Calculations on Nb2F5 in #229 with r2SCAN meta-GGA yield a formation energy of -3.0 eV per atom.
Calculations on Nb2TaMg in #129 with r2SCAN+rVV10 yield a formation energy of 0.1 eV per atom.
With r2SCAN+U, we obtain for HfNi15Y16O56 in #166 a formation energy of -2.3 eV per atom.
Calculations on AlAc3O6 in #14 with r2SCAN meta-GGA yield a formation energy of -3.4 eV per atom.
Calculations on BeHgO2 in #122 with r2SCAN+rVV10 yield a formation energy of -1.6 eV per atom.
With r2SCAN meta-GGA, we obtain for spinel Sc2CdSe4 a formation energy of -1.6 eV per atom.
With r2SCAN+rVV10, we obtain for SrTh2GeBiSb in #156 a formation energy of -1.0 eV per atom.
With r2SCAN meta-GGA, we obtain for MgCaTe2 in #166 a formation energy of -1.4 eV per atom.
Calculations on Sc3CSb in #221 with r2SCAN+rVV10 yield a formation energy of -0.9 eV per atom.
With r2SCAN+rVV10, we obtain for Sn6Cu6Sc5Cs2 in #156 a formation energy of -0.5 eV per atom.
With r2SCAN+rVV10, we obtain for Hf5Pb2N4 in #164 a formation energy of -1.4 eV per atom.
Calculations on Sc21RbSe30 in #12 with r2SCAN meta-GGA yield a formation energy of -1.9 eV per atom.
Calculations on CuAl2BO6 in Pnma with r2SCAN+U yield a formation energy of -2.5 eV per atom.
Calculations on MnZn2CdN16H32Cl8 in #10 with r2SCAN+rVV10 yield a formation energy of -0.5 eV per atom.
With HSE06 hybrid DFT, we obtain for NbCu2CsSe4 in #40 a formation energy of -0.9 eV per atom.
Calculations on AlPd2O6 in #136 with r2SCAN meta-GGA yield a formation energy of -1.2 eV per atom.
Calculations on CdGe2O5 in #15 with r2SCAN meta-GGA yield a formation energy of -1.7 eV per atom.
Calculations on SbOF3 in #11 with r2SCAN+rVV10 yield a formation energy of -2.2 eV per atom.
Calculations on GaNi3Y2 in #166 with r2SCAN meta-GGA yield a formation energy of -0.5 eV per atom.
Calculations on La in #225 with DFT (PBEsol) yield a formation energy of 0.1 eV per atom.
Calculations on Nb7Ba2O8Se2 in #139 with r2SCAN meta-GGA yield a formation energy of -2.3 eV per atom.
Calculations on ScSbSe3 in R3m with r2SCAN+rVV10 yield a formation energy of -1.1 eV per atom.
With r2SCAN meta-GGA, we obtain for MoTa15ThBa7O48 in #143 a formation energy of -3.2 eV per atom.
Calculations on GaSCl in #160 with r2SCAN+rVV10 yield a formation energy of -1.1 eV per atom.